Formula, Space group, System, Theory, Remark, Substitutional energy [eV]
AlGa4InSb6, P2, "Sn substituting for Sb (Sn_Sb) (next to 1 Al, 2 Ga and 1 In), 1 in 24", DFT (r2SCAN), doubtful, 0.86